Q: What does DFT-HSE06 give for CCoLa2Li (P4/mmm) (remark: without LO-TO splitting)?
A: The highest phonon wavenumber at q = 0 (without LO–TO splitting) is 663 cm⁻¹.

Q: What does DFT-HSE06 give for AgCu2In2Ni (P3m1) (remark: without LO-TO splitting)?
A: The highest phonon wavenumber at q = 0 (without LO–TO splitting) is 182 cm⁻¹.

Q: What does DFT-PBEsol give for Li9Mg2GeO3 (P-3m1) (remark: without LO-TO splitting)?
A: The highest phonon wavenumber at q = 0 (without LO–TO splitting) is 569 cm⁻¹.

Q: What does PET-OMat-S (machine-learned potential) give for Ir4Ru5 (I4/mmm) (remark: without LO-TO splitting)?
A: The highest phonon wavenumber at q = 0 (without LO–TO splitting) is 217 cm⁻¹.

Task: estimate the DFT-PBEsol result for Pt3Sb4Sr2 (P-4m2) (remark: without LO-TO splitting).
Answer: highest phonon wavenumber at q = 0 (without LO–TO splitting) 201 cm⁻¹

Q: What does PET-MAD-S 1.6 (machine-learned potential) give for Pb3SSe2 (P-3m1) (+1.5% biaxial strain in the (0001) plane, other dimensions held) (remark: without LO-TO splitting)?
A: The highest phonon wavenumber at q = 0 (without LO–TO splitting) is 186 cm⁻¹.

Task: estimate the DFT-PBEsol result for a sheet of GeSeTe (-0.5% biaxial strain in its plane) (remark: without LO-TO splitting).
Answer: highest phonon wavenumber at q = 0 (without LO–TO splitting) 255 cm⁻¹

Task: estimate the MACE-MPA-0 (machine-learned potential) result for AsO6PtTl (P312) (remark: without LO-TO splitting).
Answer: highest phonon wavenumber at q = 0 (without LO–TO splitting) 572 cm⁻¹